First-principles data

crystal, symmetry, system, method, valence band maximum below the vacuum level [eV]
MgMnF₄, "C2/c, No. 15", "(0 0 1) surface plane, film thickness 5.5 Å", r2SCAN, 5.9
Li₃LaAs₂, "P3̄m1, No. 164", "(101̄0) surface plane, film thickness 11.2 Å", vdW-DF2, 4.3
Ag₂S₃, "Fdd2, No. 43", "(1 0 0) surface plane, film thickness 12.0 Å", PBEsol, 5.4
GdZnAsO, "P4/nmm, No. 129", "(1 0 0) surface plane, film thickness 5.9 Å", PBEsol, 3.5